DFT results

* trigonal BaBe₂ZnB₂O₆F₂ [P3̄], P = 2 GPa: r2SCAN (remark: doubtful) harmonic mean of the directional hole effective masses 2.162 m0
* tetragonal Nb₃Cu [P4/nmm]: PBEsol B0 179 GPa